Formula, Space group, System, Method, Maximum stable charge state [e], Lowest stable charge state q [e]
Mg1 Se4 Zn3, No. 215, "point defect Ge_Mg, alloy with an ordered atomic arrangement", HSE06, 2, 0.00